Calculated properties

crystal	symmetry	case	functional	remark	result
4H-carborundum	-	F substituting for C next to N substituting for C (F_C–N_C), 4H polytype, charge 0, C1 symmetry, atom: the defect's N, with 3 Si as neighbours	HSE06 at r²SCAN's lattice	-	single-atom (Einstein) wavenumber (stiffest axis, with all other atoms held) 821 cm-1
O3 on Ni(111)	-	-	RPBE//rev-vdW-DF2	the same calculation in rev-vdW-DF2 missed its lab check; a stray imaginary mode, so a lower structure may lie near; some starts fell apart, so it may be short-lived	adsorption energy (negative if bound) -1.99 eV; formation energy (against H2O(g) and H2(g)) 6.57 eV
acetone adsorbed on bare W(110)	-	coverage 0.88 per nm², intact	r²SCAN+rVV10	-	deformation energy of the surface 0.21 eV; deformation energy of the adsorbate 3.08 eV; interaction energy of the deformed adsorbate and surface -5.53 eV; nonlocal dispersion term of the adsorption energy -0.46 eV
the reaction Ta(NH3)I2* → Ta(NH2)(HI)I* on N-terminated ε-TaN(10-11)	-	-	harmonic transition-state theory on r²SCAN+rVV10//rev-vdW-DF2	the same calculation in rev-vdW-DF2 missed its lab check on barriers; the barrier may be far too high, as the path may not begin at the reactant's lowest pose; only an estimate, as no saddle converged	log10 of the forward rate constant in s⁻¹ (200 °C) -8.2; log10 of the forward rate constant in s⁻¹ (300 °C) -4.6; log10 of the forward rate constant in s⁻¹ (400 °C) -2.2; log10 of the backward rate constant in s⁻¹ (300 °C) 7.9
substitutional N on one Si site 4.5 Å below the Si-terminated IrSi(011) surface	-	axes b < a < c, N relaxes off the site	RPBE on rescaled rev-vdW-DF2 geometries	the same calculation in rev-vdW-DF2 missed its lab check on pure metals	substitution energy (N taken from gaseous NH3 minus 3/2 H2, Si returned to solid Si) 5.48 eV
alpha-quartz silicon(IV) oxide	-	Al substituting for Si next to F substituting for O (Al_Si–F_O), charge +1, spin 1/2, about C1 symmetry, nucleus: Si with 4 O at 1.60 to 1.63 Å, 3.65 Å from the atom with the most spin	r²SCAN on HSE06 geometries	HSE06, which gave the structure, may spread the hole too far	net spin on the atom (in its Voronoi cell) -0.006 electrons
melt-quenched amorphous InGaZnO4 (quench rate 270 K/ps)	-	96 O atoms, defect-free, quenched sample 1	HSE06 on r²SCAN geometries	such values missed their lab check; a learned potential made the glass	mean size of the quadrupole coupling C_Q of ¹⁷O (over all) 3.92 MHz; mean size of the quadrupole coupling C_Q of ¹⁷O (over the 53 bonded to 3 metals) 5.05 MHz; mean size of the quadrupole coupling C_Q of ¹⁷O (over the 43 bonded to 4 metals) 2.51 MHz
monoclinic (P21/c) ZrO2 with Gd on 6.25% and Ce on 3.12% of cation sites and compensating vacancies on 1.56% of O sites	-	stress-free, one quasi-random Zr29Gd2CeO63 cell	r²SCAN+rVV10	-	mean static permittivity (at fixed strain) 20.5; lowest principal static permittivity (at fixed strain) 17.2; middle principal static permittivity (at fixed strain) 21.4; highest principal static permittivity (at fixed strain) 22.8
amorphous In-Zn oxide (In:Zn = 1:3)	-	O atom (bonded to 4 Zn; 2.86 Å from the defect) at interstitial H (charge -1; as H on metal; nearest metals Zn at 1.7 Å, Zn at 1.8 Å, In at 2.7 Å, Zn at 2.7 Å and Zn at 2.9 Å)	HSE06 on r²SCAN geometries	such values missed their lab check; a learned potential made the glass; usually not the lowest form at this charge; the sign means little, as η is near 1	quadrupole coupling C_Q of ¹⁷O 2.26 MHz
Os2Al3	I4/mmm	Al on Os's site paired with one Os vacancy	RPBE	the same calculation in r2SCAN missed its lab check on diffusion in compounds; uses lower magnetic states in which it wasn't relaxed	migration barrier (in the basal plane) 2.05 eV; activation energy of diffusion, formation plus migration (in the basal plane, stoichiometric crystal at 300 °C) 4.66 eV; migration barrier counted from the lowest metastable state on its path (in the basal plane) 1.83 eV
Y-doped SrTiO3 perovskite with 1 Y on Ti sites and 1 interstitial hydrogen per 8 f.u.	-	lowest arrangement found, stress-free, space group P1, pseudocubic axes a ≤ b ≤ c	PBEsol on r²SCAN+rVV10 geometries	not checked against measurements	mean Born effective charge of H along a 1.37 e; mean Born effective charge of H along b 0.29 e; mean Born effective charge of H along c 0.28 e
substitutional F at the Ti site 1.0 Å below the Si-terminated C54-TiSi2(111) surface	-	axes a < b < c, F relaxes off the site	r²SCAN+rVV10 on rescaled rev-vdW-DF2 geometries	the same calculation in rev-vdW-DF2 missed its lab check on pure metals; the clean surface is partly reconstructed	substitution energy (F taken from gaseous HF minus ½ H2, Ti returned to solid Ti) 1.40 eV; segregation energy (from the like site 4.7 Å deep, negative if this site is favored) -3.16 eV